Calculated properties

Formula  Case  Theory  Remark  Transition level below conduction band (0/-1) [eV]  Transition level above valence band (0/-1) [eV]
substitutional N at the O site in a-InGaZnO with In:Ga:Zn = 2:3:1  O site coordinated by one Ga (1.91 Å), two Zn (1.95, 1.98 Å) and one In (2.20 Å) in the pristine host  DD-PBE0  a learned potential made the glass; not checked against measurements, and a related check on crystals missed; a single hole may be bound too weakly; one site in one model  1.94  1.80